DFT results

We ran DD-r²SCANH with spin-orbit coupling on ordered Cs₀.₅Na₀.₅AsO₃ (C2, No. 5) and found that its calculated bandgap energy is 8.17 eV. When double perovskite Ba₂ZnWO₆ is calculated with an optimally tuned hybrid with spin-orbit coupling, the calculated bandgap energy is 4.91 eV. We ran DD-r²SCANH with spin-orbit coupling on Cu3PS4 (Pmn21) and found that its calculated bandgap energy is 2.17 eV. When Cs₄NiSn₄ (C2/c, No. 15) is calculated with HSE06, the calculated bandgap energy is 0.62 eV. We ran HSE06 on Si₂I₂Br₃ (P-1, No. 2) and found that its calculated bandgap energy is 3.31 eV. When RbDySe₄ (P4/nbm, No. 125) is calculated with HSE06 (remark: 4f levels left out), the calculated bandgap energy is 1.25 eV. We ran HSE06 on Si9Sb (P-3m1) and found that its calculated bandgap energy is 0.96 eV. We ran r2SCAN on LuAgSe₂ (P-3m1, No. 164) and found that its calculated bandgap energy is 1.58 eV. We ran HSE06 on BeGa₂O₄ (Fd-3m, No. 227) and found that its calculated bandgap energy is 5.92 eV. When ReOCl2 (Immm) is calculated with r²SCAN+rVV10, the calculated bandgap energy is 0.00 eV. When PbSeO₃ (P2₁/c, No. 14) is calculated with PBE, the calculated bandgap energy is 3.15 eV. In experiments on PbSeO3 (P21/m), the band gap is 3.17 eV. When MnFe₂As₃ (P6₃/mcm, No. 193) is calculated with PBE, the calculated bandgap energy is 0.00 eV. We ran HSE06 on KLi₂PS₄ (I-42m, No. 121) and found that its calculated bandgap energy is 3.47 eV. When Y₂H₅Cl (R3m, No. 160) is calculated with HSE06, the calculated bandgap energy is 1.54 eV. When MgZrI₄ (P3m1, No. 156) is calculated with HSE06, the calculated bandgap energy is 1.32 eV. We ran HSE06 on NiMnF₆ (Fm-3m, No. 225) and found that its calculated bandgap energy is 3.39 eV.